Computed values

The band of the bend of OH bonded to Si (the 2nd highest in wavenumber of 3 such; one mode per cell) at the reacting site after the step O-H* + O-MoOCl3* → (O)2MoOCl2* + HCl (earlier: MoOCl4 binds at O-H and loses Cl as HCl) on amorphous SiO₂ surface model (OH coverage = 4.1 nm⁻²) (1.5 nm² cell) was studied in rev-vdW-DF2 (remark: not checked against measurements; one small patch, and a learned potential made the glass; the product may have lower forms), where its out-of-plane IR intensity per cell equals 25 km/mol.
The band of the antisymmetric Al-C stretch of CH3 bonded to Al (mixed with the skeletal bend at Al bonded to two C and two O; one mode per cell) at the reacting site before the step AlMe2* → AlMe* + Me* (earlier: AlMe3 monomer dissociates at its bond to Me) on bare amorphous InGaZnO4 (1.2 nm² cell) was studied in GGA-PBEsol (remark: not checked against measurements; one small patch, and a learned potential made the glass; rough, from few k-points), where its integrated IR absorption intensity per cell, summed over both in-plane polarisations equals 230 km/mol.
The band of the wag of NH2 bonded to Hf and Si (the lower in wavenumber of 2 such; one mode per cell) at the reacting site after the step N-H* + N-HfCl3* → (N)2HfCl2* + HCl (earlier: HfCl4 binds at N-H and loses Cl as HCl) on β-Si₃N₄(0001) covered with NH₂ (6.0 nm⁻²) and NH (6.0 nm⁻²) (1.5 nm² cell) was studied in r2SCAN+rVV10 (remark: not checked against measurements; the product may have lower forms; less sure, as it couples to atoms that were held), where its out-of-plane IR intensity per cell equals 8.6 km/mol.
The band of the Si-H stretch of SiH bonded to three Si (the lower in wavenumber of 2 such; one mode per cell) at the reacting site after the step SiH3CH3(g) → SiH3* + CH3* (at two bonded surface atoms (bare Si and bare Si)) on H/Si(110) (H-capped everywhere but the reacting site) (1.3 nm² cell) was studied in rev-vdW-DF2 (remark: not checked against measurements; the product may have lower forms), where its out-of-plane IR intensity per cell equals 6.3 km/mol.